fluorinated monoclinic HfO2(-111), with 18.3 F per nm², reaction Hf(HCOO)* + 3 F* → Hf vacancy + HfF3(HCOO)(g) at a top Hf atom (originally bonded to already come out onto the surface, 6.3 Å from its site, and has 6 F), in a rebuilt form of the surface, 1.31 nm² cell by ωB97M-V//r²SCAN+rVV10 (remark: not checked against measurements; the surface has many rebuilt forms, and lower ones may exist; the surface is metastable, as it has a lower form) -> etch product desorption energy 3.21 eV
diamond-cubic Ge, interstitial Na, using elemental reference phases for the atomic chemical potentials by hybrid DFT (HSE06) (remark: an unsure finite-size correction; a lower state may be missing; not checked against measurements) -> formation energy for E$_F$ in the middle of the band gap 1.20 eV, thermodynamically stable charge state at E$_F$ = E$_{VBM}$ + E$_g$/2 1 e, formation energy (charge +1, Fermi level at VBM) 0.82 eV
1T-HfS$_2$, C-for-S substitution by DD-RSH-CAM (remark: a further charge may be stable) -> maximum stable charge state, q$_{max}$ 2 e, minimum stable charge q$_{min}$ -2 e
monoclinic (P21/c) HfO2 with Y on 6.25% of the cation sites, Ce on 3.12% of the cation sites and compensating vacancies on 1.56% of the O sites, stress-free, one quasi-random Hf29Y2CeO63 cell by HSE06 on r²SCAN+rVV10 geometries (remark: not checked against measurements) -> calculated electronic band gap (counting any defect levels) 3.57 eV
antipolar orthorhombic Pbca ZrO$_2$, coherent with the (111) plane of the polar phase at +1% biaxial strain, in its own most stable orientation by r²SCAN+rVV10 -> volume per cation 34.13 Å3, in-plane film stress, averaged over the two in-plane directions (tensile > 0) 4.7 GPa
H at the Σ11 (113)[1$\bar{1}$0] STGB in fcc Cu, interstitially segregated, 1.18 solute atoms per square nanometre by DFT (r2SCAN) -> shortest H-Cu contact 1.77 Å, net Bader charge of the H solute atom -0.28 e, dilation normal to the GB plane relative to the clean GB 0.03 Å
amorphous Si2N2O with 1.7 NH2, 3.4 OH and 3.4 NH per nm², reaction O-H* + SiH3Me → O-SiH2Me* + H2 (SiH3Me = methylsilane), 1.18 nm² cell, gas at 10 Pa by transition-state theory on r²SCAN+rVV10 (remark: this method missed its lab check on sticking probabilities; its edge-sharing tetrahedra may be unusually reactive; one patch of a glass that a learned potential made; the slab has a lower form) -> log10(net TOF / s⁻¹) at 150 °C, without competing reactions -10.6, log10(net TOF / s⁻¹) at 250 °C, without competing reactions -8.5, log10(net TOF / s⁻¹) at 350 °C, without competing reactions -7.0, log10(net TOF / s⁻¹) at 450 °C, without competing reactions -5.9
three-pulse thermal ALD process for NiAl with Ni(PF$_3$)$_4$ first, Al(CH$_3$)$_3$ second and H$_2$ third on Al- and Ni-co-terminated NiAl(110), doses: 10 Pa for 2 s then 100 Pa for 10 s then 100 Pa for 10 s, with 5 s purges by a mean-field microkinetic model on RPBE//rev-vdW-DF2 (worse than guessing on published processes) (remark: this model missed its lab check; the cycles deposit an excess of the co-reactant's metal, with solid C favoured; the co-reactant alone keeps depositing its own metal) -> net Al GPC at 400 °C 1.1 atoms/nm², net Ni GPC at 400 °C 0.00 atoms/nm²